Simulation summary

ZrCdN2 (I41/amd, no. 141) (under uniaxial strain of +0.5% in the [001] direction) was studied in DFT (PBEsol), where its strain energy equals 0.057 meV per atom and its uniaxial stress (+ tensile, − compressive) equals 0.560 GPa.

GaNaTe2 (P-4m2, no. 115) (biaxially strained by +1% in the (001) plane, cell otherwise fixed) was studied in PET-OMat-S (machine-learned potential), where its strain energy equals 1.219 meV per atom and its half-trace of the in-plane stress tensor (compression negative) equals 0.537 GPa.

Within SevenNet-l3i5 (machine-learned potential), PdSc2Sb3 (P-4m2, no. 115) ((001) biaxial strain, ε = -0.75%) (remark: doubtful: it relaxed to a cell whose proportions differ from the given one's by over 8%) is found to have a strain energy of 1.156 meV per atom and a half-trace of the in-plane stress tensor (compression negative) of -1.099 GPa.

Within DFT (PBEsol), AlGa6BN4As4 (P1, no. 1) (biaxially strained by +3% in the (001) plane, cell otherwise fixed) is found to have a strain energy of 20.23 meV per atom and a half-trace of the in-plane stress tensor (compression negative) of 6.465 GPa.

ordered Cs2KSb0.5P0.5 (P-6m2, no. 187) (+2% [0001] uniaxial strain, lateral dimensions fixed) was studied in DFT (r2SCAN), where its strain energy equals 1.009 meV per atom and its uniaxial stress (+ tensile, − compressive) equals 0.383 GPa.

Ba5As3 (P63/mcm, no. 193) ((0001) biaxial strain, ε = +1.5%) was studied in MACE-MPA-0 (machine-learned potential), where its strain energy equals 3.223 meV per atom and its half-trace of the in-plane stress tensor (compression negative) equals 0.887 GPa.

Ag2SrGeS2Se2 (P1, no. 1) ((010) biaxial strain, ε = -2%) was studied in DFT (PBEsol), where its strain energy equals 3.270 meV per atom and its half-trace of the in-plane stress tensor (compression negative) equals -1.073 GPa.

Zn3CdGa2N2O4 (P1) (-0.75% uniaxial strain along [100]) was studied in DFT (PBEsol), where its strain energy equals 0.457 meV per atom and its uniaxial stress (+ tensile, − compressive) equals -1.454 GPa.